Calculated properties

ordered Ba₀.₅Sr₀.₅Fe₂O₄ (P3̄1m, trigonal) was studied in r2SCAN+U shifted to the HSE06 gap, where its refractive index at 589 nm (across c) equals 2.00 and its refractive index at 589 nm (along c) equals 2.03.

Within r2SCAN+U, Mn₂Fe₃W(PO₄)₆ (R3, rhombohedral) is found to have a site moments (W) of -0.44 μB.

the Sr-Mg-Zn compound Sr₂Mg₆Zn₃ (P6̄2m, hexagonal) was studied in r2SCAN, where its reflectance (450 nm) equals 63 %, its reflectance (550 nm) equals 71 %, its reflectance (633 nm) equals 83 % and its reflectance (650 nm) equals 84 %.

C₁₆H₁₄CdN₆S₄ (P1̄, triclinic) was studied in r2SCAN+rVV10, where its elastic constant (C24) equals -4.5 GPa, its elastic constant (C25) equals 4.1 GPa, its elastic constant (C26) equals -0.1 GPa, its elastic constant (C34) equals -3.0 GPa, its elastic constant (C35) equals -1.0 GPa and its elastic constant (C36) equals -5.1 GPa.

BaSn2Bi3 (Pmmn) was studied in r2SCAN+rVV10, where its unscreened plasma energy of free electrons equals 3.44 eV, its least unscreened plasma energy over polarisations equals 1.40 eV, its lowest plasmon equals 11.05 eV, its plasmonic quality −ε1/ε2 at 633 nm equals 0.03, its sunlight absorbed by an opaque piece equals 41 % and its daylight through a 10 nm film equals 22 %.

C₁₆H₁₃BrN₂O₄S (P1̄, triclinic) was studied in r2SCAN+rVV10 shifted to the HSE06 gap, where its refractive index at long wavelengths equals 1.89, its electronic permittivity equals 3.56, its refractive index at 589 nm equals 2.00, its birefringence at long wavelengths equals 0.548, its birefringence at 589 nm equals 0.718 and its Abbe number equals 7.4.

Hf4AgIn (Cmmm) was studied in r2SCAN, where its elastic constant (C11) equals 133 GPa, its elastic constant (C12) equals 95.1 GPa, its elastic constant (C13) equals 89.1 GPa, its elastic constant (C22) equals 121 GPa, its elastic constant (C23) equals 95.1 GPa and its elastic constant (C33) equals 132 GPa.

K₃NaO(NO₂)₂ (Immm, orthorhombic) was studied in HSE06, where its theoretical band gap equals 1.99 eV.